Simulation summary

[r2SCAN meta-GGA] WMoC (space group P31m): energy given off on taking up solid Fe = 0.00 eV per atom, mass that the first step takes up as Fe = 0.0 %
[r2SCAN meta-GGA] U5CN3 (space group R3m) (remark: the crystal is unstable): energy given off on taking up solid Fe = 0.20 eV per atom
[r2SCAN meta-GGA] U10C2S3 (space group P-3m1): energy given off on taking up solid Fe = 0.00 eV per atom, mass that the first step takes up as Fe = 0.0 %